Calculated properties

[DD-PBE0 on HSE06 geometries] wurtzite gallium nitride, Mg on the Ga site, charge 0, spin 1/2, about C1 symmetry (remark: may not be the lowest state of this charge; the cell is far too small for this state): total gallium spin population = -0.06 electrons, total magnesium spin population = 0.00 electrons, total nitrogen spin population = 1.06 electrons